First-principles data

Compound, Case, Theory, Remark, Mean length of the stretching bonds [Å]
bare (110) surface of rutile SnO2, "band of the symmetric Mo-O stretch of O bonded to Mo and two Sn (one mode per cell) at the reacting site after the step MoO2Cl2 → MoO2Cl* + Cl*, 1.3 nm² cell", rev-vdW-DF2, the product may have lower forms, 1.950